First-principles data

| compound | space group | case | functional | E_vac − E_VBM [eV] |
|---|---|---|---|---|
| tin germanide (SnGe) | P63mc | (10-10) surface, 11.2 Å film with H-terminated surfaces | r²SCAN+D3(BJ) | 4.50 |